Simulation summary

Task: estimate the r2SCAN meta-GGA result for ordered Ca$_{2}$NCl$_{0.5}$I$_{0.5}$ (No. 187).
Answer: conduction-band effective mass 0.73 m_e

Q: What does GGA-PBEsol give for AlGe3C3N (Pm)?
A: The conduction-band effective mass is 0.40 m_e.

Task: estimate the GFN1-xTB (tight binding) result for ordered Ge$_{0.125}$Si$_{0.875}$C (No. 216).
Answer: conduction-band effective mass 0.43 m_e

Task: estimate the GGA-PBEsol result for RbBiOTe (No. 160).
Answer: conduction-band effective mass 0.25 m_e